[PBE] sodium bismuth titanate (P4mm, tetragonal) (remark: doubtful: it relaxed to a cell whose proportions differ from the given one's by over 8%): mean atomic volume = 13.3 Å³ per atom
[revTPSS] VTiO4 (I-4m2, tetragonal) (remark: doubtful: it includes the strain energy of another functional's geometry): ΔE (vs. Cm phase) = 26.55 meV/atom
[SevenNet-l3i5 (machine-learned potential)] SnCdCu2O4 (P-3m1, trigonal), uniaxial [1-100] strain of -3%: strain energy per atom = 3.380 meV/atom, uniaxial normal stress (compression negative) = -2.321 GPa
[MACE-MPA-0 (machine-learned potential)] Sc2FeAlO6 (C2/m): mean atomic volume = 11.3 Å³ per atom